Calculated properties

Ag2HgSiTe4 [I-42m]
functional: LDA
K0: 55 GPa

intermetallic NiPd3 [Pm-3m]
functional: GGA-PBEsol
direction-averaged Drude plasma frequency: 7.019 eV
directionally averaged resistivity–mean free path product: 4.411 10⁻¹⁶ Ω m²
ΔE_mix vs. Fm-3m Ni and Fm-3m Pd: 29.06 meV/atom
Poisson's ratio (Voigt–Reuss–Hill average): 0.348
longitudinal sound speed in the polycrystalline material: 5.070 km s⁻¹
shear sound speed (polycrystalline): 2.446 km s⁻¹

graphite (C) [P63/mmc]
functional: rev-vdW-DF2
lowest optical phonon frequency at Γ (imaginary shown as negative): 46.48 cm⁻¹

In3PAs2(11-20) surface [P3m1], 8.5 Å thick
functional: GGA-PBEsol
average nearest-neighbor distance: 2.572 Å
geometric slab thickness excluding atomic radii: 7.064 Å
shortest interatomic distance: 2.517 Å